Simulation summary

ωB97M-V/SMD//B3LYP-D4 gives TS-1 of the aqueous oxidation of the Si–Ge bond of Si(GeH3)(SiH3)(OH)–GeH3 (cluster representing SiGe) by H2O2 (3 further explicit waters, etchant at 1 mol/L, multistep oxidation; at this point: Si-O forms and H transfer) a Si-Ge Wiberg bond order (bond to the leaving group) of 0.79, an intrinsic atomic orbital charge on the central Si of 0.71 e, an intrinsic atomic orbital charge on the leaving Ge of 0.03 e and a Si-O Wiberg bond order (forming bond) of 0.32.

ωB97M-V/SMD//B3LYP-D4 gives SiF3-Ge(SiH3)3 (SiGe cluster model) + H2O at TS1 of aqueous Si-Ge bond cleavage (3 further explicit waters, in pure water, associative path; at this point: Si-O forms and H transfer) a Si-Ge Wiberg bond order (bond to the leaving group) of 0.88, an intrinsic atomic orbital charge on the central Si of 1.73 e, an intrinsic atomic orbital charge on the leaving Ge of -0.38 e and a Si-O Wiberg bond order (forming bond) of 0.24.

ωB97M-V/SMD//B3LYP-D4 gives the third transition state in the aqueous oxidation of the Si-Ge bond of SiH(OH)2-GeH3 (a cluster model of SiGe) by H2O2 with HCl (3 further explicit waters, etchant at 1 mol/L, its parts already together, multistep oxidation; at this point: Ge-O forms, Si-Ge breaks, O-O breaks and H transfer) a Si-Ge Wiberg bond order (bond to the leaving group) of 0.68, an intrinsic atomic orbital charge on the central Si of 1.36 e and an intrinsic atomic orbital charge on the leaving Ge of 0.12 e.

ωB97M-V/SMD//B3LYP-D4 predicts that the second intermediate in the aqueous cleavage of the Si-Ge bond of Si(OH)-Ge at a corner of a ten-atom cage cut from silicon and capped with H, as on a (111) face, with Si elsewhere (a cluster model of SiGe) by F⁻ (3 further explicit waters, etchant at 1 mol/L, associative path; at this point: with the bond broken and a new group on the center) has a Si-Ge Wiberg bond order (bond to the leaving group) of 0.26, an intrinsic atomic orbital charge on the central Si of 1.05 e, an intrinsic atomic orbital charge on the leaving Ge of -0.33 e and a Si-F Wiberg bond order (new bond) of 0.51.